DFT results

Task: estimate the PET-OMat-S (machine-learned potential) result for Mn₄AgAl₅ [P4/mmm, #123].
Answer: bulk modulus B0 126 GPa

Q: What does MACE-MPA-0 (machine-learned potential) give for fcc tin?
A: The bulk modulus B0 is 51 GPa.
Experimentally, Sn (I41/amd) has a bulk modulus of 52 GPa (polycrystal, annealed, commercial purity).

Q: What does HSE06 give for VPd₆In [P4/mmm, #123] (remark: doubtful)?
A: The bulk modulus B0 is 156 GPa.

Task: estimate the r2SCAN result for ZrAlNi₆ [P4/mmm, #123].
Answer: bulk modulus B0 194 GPa

Q: What does r2SCAN give for LaCoGa₆ [P4/mmm, #123]?
A: The bulk modulus B0 is 92 GPa.

Task: estimate the PBEsol result for Y₂Fe₂In [Cmmm, #65].
Answer: bulk modulus B0 88 GPa

Task: estimate the MACE-MPA-0 (machine-learned potential) result for HfTi3S8 [C2/m] (remark: doubtful: it relaxed to a cell whose proportions differ from the given one's by over 8%).
Answer: bulk modulus B0 78 GPa

Q: What does PET-MAD-S 1.6 (machine-learned potential) give for LiAg₂BiSe₄ [I4̄, #82]?
A: The bulk modulus B0 is 35 GPa.